CaLa5S8 [I-4] was studied in DFT (r2SCAN), where its bulk modulus B equals 72 GPa.
Within DFT (r2SCAN), TbAgSn [P63mc, #186] is found to have a bulk modulus B of 79 GPa.
Within r2SCAN+rVV10, Sn4SbSe7 [Cm, #8] is found to have a bulk modulus B of 34 GPa.
Within DFT (r2SCAN), Ti2WCu [P4/mmm, #123] is found to have a bulk modulus B of 160 GPa.